DFT results

Task: estimate the PBE result for ZrSnSe4 in I-4.
Answer: electron band mass 0.68 m₀

Q: What does PBEsol give for CdHgZr2S6 in R32?
A: The electron band mass is 0.39 m₀.

Task: estimate the PBEsol result for SnGeSi2O8 in P1.
Answer: electron band mass 0.62 m₀

Task: estimate the r²SCAN result for YIn2AlO6 in R3.
Answer: electron band mass 0.33 m₀